DFT results

We ran PBE0@PBE on Sb2AsPO8 (Pm, No. 6) and found that its theoretical band gap is 5.01 eV. When ZnCdP2O7 (C2, No. 5) is calculated with DFT (r2SCAN) (remark: doubtful: it includes the strain energy of another functional's geometry), the energy of mixing from Zn2P2O7 and Cd2P2O7 in the C2/m structure is 2.873 meV/atom. When a two-dimensional crystal of PdTiMoSe6 (Cm, No. 8) (1 layer) is calculated with PBE+D3(BJ) (remark: doubtful), the work function is 5.13 eV. We ran MACE-MPA-0 (machine-learned potential) on LuBiV2O8 (I-4, No. 82) and found that its bulk modulus is 140 GPa. Experiment gives Te (P3121) a work function of 4.8 eV (approximate value). We ran DFT (PBEsol) on a trigonal Te(10-11) slab (16.0 Å film) and found that its work function is 4.55 eV. When a two-dimensional crystal of TaPtAs2Br2 (Pm, No. 6) (1 layer) is calculated with optB88-vdW (remark: doubtful), the work function is 5.10 eV. When AgScS2 (R3m, No. 160) is calculated with DFT (PBE), the lattice constant a is 3.766 Å and the lattice constant c is 20.63 Å. When hexagonal MoP is calculated with DFT (PBE), the density of states within about 0.2 eV of the Fermi level is 0.413 states/eV per atom and the mean Fermi velocity is 5.928 10⁵ m/s. We ran PET-OMAD-S (machine-learned potential) on Sc3In2GaN6 (C2/m) and found that its volume is 11.3 Å³ per atom. We ran PET-OMat-S (machine-learned potential) on a CoCu3(110) slab (Fm-3m, No. 225) (8.1 Å film) and found that its surface energy is 1.60 J/m². When a substitutional Nb impurity in alpha-Fe (1 in 32) is calculated with DFT (PBEsol), the lattice constant a is 2.805 Å, the mean distance from the doped site to its 8 nearest neighbours is 2.484 Å and the change in volume per atom is 2.103 %. When the (010) surface of Na2Te (Pnma) (9.6 Å film) is calculated with MACE-MPA-0 (machine-learned potential), the surface energy is 0.32 J/m².